DFT results

crystal, symmetry, functional, formation enthalpy [eV/atom]
TiBe2C2, No. 164, DFT-r2SCAN, -0.6
YCu8, R-3m, DFT-r2SCAN, -0.1